Within MACE-MPA-0 (machine-learned potential), AuSn2Sb (R3m) is found to have a Hill shear modulus of 11.46 GPa, a VRH-averaged elastic modulus E of 31.92 GPa, a C11 of 62.00 GPa, a C12 of 39.35 GPa, a C13 of 45.37 GPa and a C33 of 63.45 GPa.

Ba4Ca2Sr (R-3m) was studied in PET-MAD-S 1.6 (machine-learned potential), where its Hill shear modulus equals 4.81 GPa, its VRH-averaged elastic modulus E equals 12.55 GPa, its C11 equals 22.38 GPa, its C12 equals 6.41 GPa, its C13 equals 3.09 GPa and its C33 equals 26.10 GPa.